When randomly placed Mo vacancies in MoSi2 (space group I4/mmm) (5.8 per 100 lattice sites, or 17% of the Mo sites) is calculated with PBEsol, the typical d_NN(Mo–Mo) is 3.14 Å, the typical separation of Mo from its nearest Si neighbour is 2.56 Å and the typical d_NN(Si–Si) is 2.55 Å.